Calculated properties

compound  symmetry  system  theory  remark  magnetic moment [μB/atom]
TiBr2  Fm-3m  -  r²SCAN  -  0.67
TiAg3  I4/mmm  -  GGA-PBE  -  0.00
AlCo  Pm-3m  lattice parameters set to RuAl values  GGA-PBEsol  -  0.00
NiS  P63/mmc  lattice parameters set to NiSe values  GGA-PBEsol  -  0.00
LiNi2Sn  Fm-3m  on the lattice of MgNi2Sn  LDA  -  0.00
VKF3  Pm-3m  lattice parameters set to KMgF3 values  PBEsol+U  -  0.60
GaNi2Ti  Fm-3m  lattice parameters set to TiNi2Sn values  revTPSS  -  0.00
SnCo  Pm-3m  lattice parameters set to CoGa values  GGA-PBEsol  -  0.00
Heusler AlNi2Hf  -  lattice parameters set to HfNi2Ga values  r2SCAN+rVV10  -  0.00
RuCuAg2  P3m1  lattice parameters set to Ag2CuAl values  GGA-PBEsol  doubtful  0.14
Al4NiCo3  Im-3m  -  LDA  -  0.00
CoGa  Pm-3m  on the lattice of RuGa  GGA-PBEsol  -  0.10